Compound, Symmetry, Functional, Result
rhombohedral Sc4RuIr2, R-3m, r²SCAN, unscreened Drude plasma frequency ħω_p 2.82 eV; lowest bulk plasmon energy 11.75 eV; −ε_1/ε_2 at 633 nm 0.09; total solar absorptance of an opaque surface 44 %; daylight transmittance of a 10 nm film 36 %; hyperbolic window width 0.00 eV
orthorhombic Ba2VO4, Pnma, r2SCAN+U, total magnetic moment per atom 0.14 Bohr magnetons per atom
tetragonal VCoRh2, P4/mmm, r²SCAN, unscreened Drude plasma frequency ħω_p 4.97 eV; smallest principal value of unscreened ħω_p 4.46 eV; lowest bulk plasmon energy 9.77 eV; −ε_1/ε_2 at 633 nm 0.10; total solar absorptance of an opaque surface 32 %; daylight transmittance of a 10 nm film 8 %
monoclinic MoNiRu, P21/m, r²SCAN, interband imaginary permittivity ε″ at 3 eV 31; interband imaginary permittivity ε″ at 5 eV 11
tetragonal Sr3BO5, I4/mcm, r²SCAN, unscreened Drude plasma frequency ħω_p 1.38 eV; smallest principal value of unscreened ħω_p 0.99 eV; lowest bulk plasmon energy 1.43 eV; above-plasmon transparency window width 5.12 eV; total solar absorptance of an opaque surface 83 %; daylight transmittance of a 10 nm film 96 %
monoclinic Cs3La2PuSe6, C2/m, HSE, computed E_g 2.35 eV
orthorhombic Mo2CoIr, Pmm2, r²SCAN, principal EFG component V_zz at the Co site 3.17 ×10²¹ V/m²; EFG asymmetry parameter η at the Co site 0.04; magnitude of e²qQ/h at the Co site 32.2 MHz; frequency of the uppermost Co NQR line 6.89 MHz
Ni2FeGe, P21/m, r²SCAN, principal EFG component V_zz at the Fe site 2.67 ×10²¹ V/m²; EFG asymmetry parameter η at the Fe site 0.98; principal EFG component V_zz at the Ge site 2.46 ×10²¹ V/m²; EFG asymmetry parameter η at the Ge site 0.25; magnitude of e²qQ/h at the Ge site 11.7 MHz; frequency of the uppermost Ge NQR line 1.93 MHz